Calculated properties

## SrPb2Te3(11-20) surface [P-3m1], film thickness 6.9 Å
PBEsol results
electron affinity: 3.72 eV

## ordered PbS0.2Se0.4Te0.4(0 1 0) surface [C2/m], film thickness 6.6 Å
optPBE-vdW results
calculated band gap: 0.00 eV